Calculations on HfGeAs (P4/nmm, No. 129) with DFT (r2SCAN) yield an electrical resistivity of a square nanowire 8 nm wide at 300 K (r2SCAN) of 31.8 μΩ-cm.